Task: estimate the r2SCAN+rVV10 result for the francium lanthanum bromide Fr3LaBr6 [P42/m].
Answer: energy of formation -2.14 eV/atom

Q: What does r2SCAN+rVV10 give for LiBaTaS4 [P21/m]?
A: The energy of formation is -1.58 eV/atom.